Calculated properties

indium tellurate(30-32) surface in P321
functional: r2SCAN+rVV10
γ_surf: 1.59 J/m^2

Y2Bi2O in C2/m, (40-1) surface
functional: r2SCAN+rVV10
γ_surf: 0.81 J/m^2

RhPd3In3Ga in P4/nmm, (113) surface
functional: r2SCAN
γ_surf: 0.92 J/m^2

BaSrScWO5N(110) surface in Imm2
functional: r2SCAN
γ_surf: 1.26 J/m^2

hexagonal dicobalt germanide(0001) surface
functional: r2SCAN
γ_surf: 1.15 J/m^2

Zn3Ga2Sn2SiN8(130) surface in Pc
functional: r2SCAN
remark: may be polar
γ_surf: 1.78 J/m^2

TiNbAl2(100) surface in I4/mmm
functional: PBEsol
γ_surf: 1.93 J/m^2

Zn7MnV16O48(110) surface in C2/m
functional: r2SCAN
remark: perhaps lowered by a distortion
γ_surf: 0.88 J/m^2

titanium(III) phosphide(20-21) surface in P63/mmc
functional: r2SCAN
γ_surf: 1.51 J/m^2

monoclinic SFWO(010) surface
functional: r2SCAN
γ_surf: 1.02 J/m^2

Sm3BCN4(110) surface in Imm2
functional: r2SCAN
γ_surf: 1.56 J/m^2

Al3VO6(101) surface in R-3
functional: r2SCAN+U
γ_surf: 1.70 J/m^2

SrScHf2N4(01-15) surface in R-3m
functional: PBEsol
γ_surf: 1.58 J/m^2

Zn8Be8TiGe15N32(110) surface in P-4
functional: r2SCAN
γ_surf: 2.02 J/m^2

MgPtMoO6(0001) surface in P312
functional: r2SCAN
γ_surf: 0.64 J/m^2

Tl2ThTe3(0001) surface in P63/mcm, different surface termination
functional: r2SCAN+rVV10
remark: may be polar
γ_surf: 0.62 J/m^2